DFT results

r2SCAN+rVV10 with HSE06 band edges gives a Ba_i center in BaTeS3 [Pnma, orthorhombic] (remark: further charges may be stable) an emission FWHM at 300 K for electron capture in charge state +1 of 0.45 eV.